DFT results

Cu2Al3 (space group #164), Ni_Al defect (11-fold site), 1 in 18 | SCAN | D(E) averaged from about 0.4 eV below to about 0.4 eV above EF 0.234 states/eV per atom
AlB2-type VB2 (space group P6/mmm), Ru substituting for V, 1 in 8 | DFT (LDA) (remark: doubtful: it includes the strain energy of another functional's geometry) | ΔE_sub 3.10 eV